Relaxed structures from a DFT study of a free-standing (110) film of 10 cation layers cut from rock salt (Fm-3m) MgO; 2×2 cell, with 2 HCl taken up on each face per 50 Å² cell

They can include metastable forms, forms that only their symmetry keeps from distorting, and reference structures, such as a clean host or a free molecule. Many lattices were held, and may come from another functional. Learned potentials proposed many of the starting structures, and made any amorphous part.

A film (4 Cl, 4 H, 40 Mg and 40 O atoms), relaxed in r2SCAN+rVV10:
88
Lattice="5.9211 0 0 0 8.3737 0 0 0 31.1" pbc="T T F"
Cl 2.959 1.946 6.993
Cl 2.967 6.448 6.993
H 1.785 0.013 8
H 4.141 0.006 8
O 1.48 0.005 8.92
O 4.446 0.012 8.92
Mg 1.544 2.28 8.921
Mg 4.38 2.278 8.921
Mg 1.546 6.113 8.92
Mg 4.382 6.111 8.921
O 1.475 4.197 9.073
O 4.451 4.195 9.073
Mg 0.003 0.008 10.313
O 0.003 2.06 10.292
O 0.002 6.33 10.291
Mg 2.963 0.008 10.369
O 2.962 2.074 10.376
Mg 0.002 4.196 10.356
Mg 2.963 4.196 10.384
O 2.963 6.317 10.376
O 1.477 0.007 11.82
O 4.449 0.008 11.82
Mg 1.48 2.103 11.846
Mg 4.445 2.103 11.846
Mg 1.48 6.286 11.846
Mg 4.445 6.286 11.847
O 1.478 4.195 11.896
O 4.447 4.195 11.895
Mg 0.002 0.007 13.314
Mg 2.963 0.007 13.321
O 0.002 2.091 13.316
O 2.962 2.091 13.324
Mg 0.002 4.194 13.335
Mg 2.963 4.194 13.337
O 0.002 6.297 13.313
O 2.963 6.297 13.327
O 1.481 0.007 14.803
O 4.444 0.007 14.8
Mg 1.483 2.098 14.806
Mg 4.442 2.098 14.804
O 1.482 4.193 14.82
O 4.444 4.193 14.818
Mg 1.482 6.288 14.806
Mg 4.443 6.288 14.805
Mg 0.001 0.005 16.284
Mg 2.963 0.008 16.286
O 0.003 2.098 16.289
O 2.961 2.098 16.278
Mg 0.001 4.195 16.292
Mg 2.963 4.191 16.292
O 0.003 6.288 16.275
O 2.962 6.288 16.292
O 1.482 0.006 17.777
O 4.443 0.006 17.765
Mg 1.484 2.099 17.77
Mg 4.439 2.099 17.763
O 1.482 4.193 17.781
O 4.443 4.193 17.769
Mg 1.48 6.287 17.77
Mg 4.445 6.287 17.763
Mg 0.004 0.002 19.246
Mg 2.96 0.01 19.246
O 2.956 2.099 19.204
Mg 0.004 4.197 19.249
Mg 2.96 4.189 19.249
O 0.008 6.287 19.204
O 0.007 2.099 19.271
O 2.957 6.287 19.271
O 4.442 0.006 20.713
Mg 4.411 2.099 20.71
O 4.442 4.193 20.714
Mg 4.473 6.287 20.71
O 1.482 0.006 20.802
Mg 1.478 2.099 20.767
O 1.482 4.193 20.804
Mg 1.486 6.287 20.767
O 2.944 2.099 22.042
O 0.019 6.287 22.042
Mg 3.023 0.165 22.178
O 5.887 2.1 22.173
Mg 3.022 4.033 22.178
Mg 5.862 4.353 22.178
O 2.997 6.288 22.173
Mg 5.862 8.221 22.177
H 5.465 2.099 23.047
H 3.421 6.287 23.046
Cl 4.444 0.006 24.106
Cl 4.442 4.193 24.107
